CuPdHf (space group I4mm), -0.5% biaxial strain in the (110) plane | WC | DOS within ~0.2 eV of EF: 0.401 states/eV per atom | ⟨vF⟩: 4.920 10⁵ m/s
ordered Mo0.5W0.5Ir2Ga (space group P4/mmm) | r²SCAN | DOS within ~0.2 eV of EF: 0.339 states/eV per atom